Computed values

- Sn3Np [Pm-3m]: r2SCAN interband ε2 (0.5 eV) 88, interband ε2 (0.75 eV) 71, interband ε2 (1 eV) 63, interband ε2 (1.25 eV) 44, interband ε2 (1.5 eV) 31, interband ε2 (2 eV) 24
- Au3Zr2 [P4/nmm]: r2SCAN interband ε2 (0.5 eV) 46, interband ε2 (0.75 eV) 29, interband ε2 (1 eV) 21, interband ε2 (1.25 eV) 22, interband ε2 (1.5 eV) 21, interband ε2 (2 eV) 24
- AlPdNiSc [F-43m]: r2SCAN interband ε2 (0.5 eV) 31, interband ε2 (0.75 eV) 27, interband ε2 (1 eV) 33, interband ε2 (1.25 eV) 26, interband ε2 (1.5 eV) 10, interband ε2 (2 eV) 7.8
- Al7Zr6 [R-3m]: r2SCAN interband ε2 (0.5 eV) 69, interband ε2 (0.75 eV) 51, interband ε2 (1 eV) 42, interband ε2 (1.25 eV) 41, interband ε2 (1.5 eV) 35, interband ε2 (2 eV) 26
- ordered Ta0.5Nb0.5Se2 [C2/m]: r²SCAN+rVV10 interband ε2 (0.5 eV) 17, interband ε2 (0.75 eV) 14, interband ε2 (1 eV) 17, interband ε2 (1.25 eV) 15, interband ε2 (1.5 eV) 9.0, interband ε2 (2 eV) 4.4
- CaLaB12 [Fm-3m]: r2SCAN interband ε2 (3 eV) 7.4, interband ε2 (5 eV) 8.5
- BaSi [Cmcm]: r2SCAN interband ε2 (3 eV) 13, interband ε2 (5 eV) 6.4
- BiSnMg2 [P1]: r²SCAN+rVV10 interband ε2 (0.5 eV) 1.1, interband ε2 (0.75 eV) 4.3, interband ε2 (1 eV) 11, interband ε2 (1.25 eV) 28, interband ε2 (1.5 eV) 28, interband ε2 (2 eV) 20
- Ti4CSb2N [P-3m1]: r2SCAN interband ε2 (3 eV) 11, interband ε2 (5 eV) 12
- PdCaSi [P2_13]: r2SCAN interband ε2 (0.5 eV) 34, interband ε2 (0.75 eV) 45, interband ε2 (1 eV) 40, interband ε2 (1.25 eV) 25, interband ε2 (1.5 eV) 20, interband ε2 (2 eV) 18
- Al2Ir3Nb [P4/mmm]: r2SCAN interband ε2 (0.5 eV) 17, interband ε2 (0.75 eV) 9.8, interband ε2 (1 eV) 5.2, interband ε2 (1.25 eV) 4.7, interband ε2 (1.5 eV) 8.2, interband ε2 (2 eV) 20
- Zn2AgPd6 [Fmmm]: r2SCAN interband ε2 (3 eV) 9.3, interband ε2 (5 eV) 5.5